low-density non-crystalline InGaZnO4 (mass density 5.24 g/cm³), O atom (bonded to 2 Ga and 1 Zn; to 1 In, 2 Ga and 1 Zn without the defect; 2.83 Å from the defect) at interstitial H (charge -1; as a hydroxyl; nearest metals In at 2.6 Å, Zn at 2.6 Å, Ga at 3.0 Å, Ga at 3.0 Å and Ga at 3.1 Å); DFT-r2SCAN (remark: not checked against measurements; a learned potential made the glass; metals trap two of the electrons, and in HSE06 such forms are almost never as stable as charge +1; without the cell's charged background, about 0.2 eV higher per unit of positive charge; with the core hole its sign may differ); O 1s BE shift (initial state only) vs. mean O BE of the defect-free film: -0.74 eV; O 1s binding energy shift in the initial-state approximation, relative to the same atom without the defect: -0.54 eV